Calculated properties

| Crystal | Space group | Case | Method | Result |
|---|---|---|---|---|
| Al6CoIr5 | No. 65 | Ir-193 Mossbauer data | DFT (r2SCAN) | mean isomer shift against Ir metal -0.26 mm/s |
| CaPdSb | No. 62 | - | DFT (r2SCAN) | colour CIELAB (L*) 64; colour CIELAB (a*) -5; colour CIELAB (b*) -8; colour CIELAB (C*) 10 |
| Mg5Pt4Zn4 | No. 87 | - | DFT (r2SCAN) | unscreened plasma energy of free electrons 5.17 eV; least unscreened plasma energy over polarisations 4.71 eV; lowest plasmon 8.80 eV; plasmonic quality −ε1/ε2 at 633 nm 0.92; sunlight absorbed by an opaque piece 27 %; daylight through a 10 nm film 28 % |
| La2MgIr4Si3 | P-4m2 | - | DFT (r2SCAN) | resistivity times mean free path along worst axis 17.5 ×10⁻¹⁶ Ω m² |